Calculated properties

formula & symmetry & system & functional & remark & result \\
\hline
amorphous In-Ga-Zn oxide (In:Ga:Zn = 1:4:1) & - & H atom (neighbours Ga at 1.59 Å (which has 3 O), Ga at 1.92 Å (5 O); nearest O at 2.46 and 2.57 Å) at an O vacancy holding one H (charge 0; as H on metal; the missing O was bonded to 1 In and 3 Ga; nearest metals Ga at 1.8 Å, Ga at 2.0 Å, Ga at 2.4 Å, In at 2.5 Å and Ga at 3.3 Å) & LAK on r2SCAN geometries & a learned potential made the glass; this form is never the stable one in HSE06 & N$_{s}$↑ − N$_{s}$↓ in the atom's PAW sphere 0.000 electrons \\
monoclinic GaInO$_{4}$Zn & #10 & Al$_\text{Ga}$-V$_\text{O}$ complex, row-ordered Ga/Zn, charge state +2, C1 symmetry & r2SCAN meta-GGA & the structure may be metastable in r2SCAN & mean Al–O distance (defect Al to 3 O neighbours) 1.753 Å; total spin magnetic moment 0 Bohr magnetons \\
gas-phase reaction B(OtBu)3 → B(OtBu)2 + OtBu & - & - & a collision-limit estimate on ωB97M-V//PBE0-D3(BJ) & not checked against measurements & upper-limit estimate of log10(k$_{∞}$ / s⁻¹) at T = 200 °C -40.8; upper-limit estimate of log10(k$_{∞}$ / s⁻¹) at T = 300 °C -29.9; upper-limit estimate of log10(k$_{∞}$ / s⁻¹) at T = 400 °C -22.2 \\
4H-CSi & - & Zn$_\text{Si}$ defect, 4H polytype, charge 0, spin 1, on the hexagonal site of Si, about Cs symmetry, nucleus: Si with 4 C at 1.85 to 1.89 Å, 1.85 Å from the atom with the most spin, mean of 2 alike & PBEsol on HSE06 geometries & the isotropic part lacks core polarization & isotropic hyperfine interaction with the ²⁹Si nucleus 5.80 MHz; anisotropic part b of the silicon-29 hyperfine interaction (where A∥ = a + 2b) -0.44 MHz \\
O-site N dopant in a-Ga$_{2}$O$_{3}$ & - & O site, d(Ga–O) = 1.81, 1.89, 1.90 Å in the defect-free cell, E$_{F}$ = E$_{CBM}$, chemical potentials from ½N$_{2}$ and ½O$_{2}$ & HISS & a learned potential made the glass; not checked against measurements, and a related check on crystals missed; a single hole may be bound too weakly; one site in one model & energy of formation for charge state 0 4.79 eV \\
bare W(110) & - & surface W atom (bonded to 10 W, and to Cl of the adsorbate; level with the adsorbate-free surface's top heavy atom) beside intact adsorbed MoO2Cl2, coverage 0.88 per nm² & RPBE ΔSCF on r2SCAN+rVV10 geometries & its lab check passed, but had no case like this; partly dissociated, with a bond stretched by over 18%; at best metastable, as a reacted form is lower & Fermi-referenced W 4f7/2 XPS binding energy calibrated to a single measured peak 31.28 eV; ΔE$_{B}$(W 4f7/2) relative to the substrate line -0.11 eV \\
o-Hf$_{0.5}$Zr$_{0.5}$O$_{2}$(100) on a-SiO$_{2}$ & - & Si atom (bonded to 4 O at 1.60 to 1.64 Å; 6.4 Å into the amorphous SiO2 from the interface) in a stack & HSE06 ΔSCF & atoms' shifts narrowly missed their lab check; one small model of the interface; the alloy is an ordered stand-in; the frozen core made Si's shifts 12% too large in test molecules & Si 2p binding energy shift relative to the average inside the amorphous SiO$_{2}$ 0.04 eV \\
tetragonal In$_{3}$MgSr & #119 & geometry optimized at the r²SCAN level & LAK & - & Fermi velocity averaged over the Fermi surface 9.60 ×10⁵ m/s \\